DFT results

| Formula | Space group | Functional | Volume [Å^3/atom] |
|---|---|---|---|
| MgCd2O3 | C2/m | HSEsol | 11.5 |
| TiNbSe4 | P2/m | r2SCAN+D4 | 22.3 |